Simulation summary

compound	symmetry	case	functional	remark	result
CuAlAsCl	R3m, No. 160	(0001)-plane biaxial strain: +1.2%	PBEsol+U	-	mh* (harmonic average over directions) 0.292 m₀; E_strain 2.172 meV per atom; direction-averaged in-plane stress σip (positive for tension) 1.399 GPa
ordered CsHgSbSe₀.₅S₂.₅	Cm, No. 8	-	PBE+D3(BJ)	-	calculated VBM–CBM gap 1.15 eV
Ta3Se5S	-	sheet, on the lattice of Mo3Se5S	DFT (PBE)	-	avg. NN distance rNN 2.519 Å; vertical height h between the lowest and highest atoms 3.516 Å; average distance from the Ta site to its 6 nearest neighbors 2.559 Å
BAl₂P₂As	Imm2, No. 44	-	DFT (PBEsol)	-	formation energy -0.32 eV atom⁻¹
ZnSiN₂	R3m, No. 160	+1.5% biaxial (0001) strain at constant perpendicular cell length	DFT (PBE)	-	E_strain 6.017 meV per atom; direction-averaged in-plane stress σip (positive for tension) 5.958 GPa
GaAl2PAs2	P3m1	-1% biaxial strain in the (0001) plane	GFN1-xTB (tight binding)	-	E_strain 1.914 meV per atom; direction-averaged in-plane stress σip (positive for tension) -1.425 GPa
Al3B3N5Sb	P3m1	-	DFT-LDA	doubtful: it includes the strain energy of another functional's geometry	formation energy -0.56 eV atom⁻¹
YScAlN3	Imm2	-	PET-OMat-S+D3(BJ) (machine-learned potential)	-	cell volume per atom 11.5 Å3/atom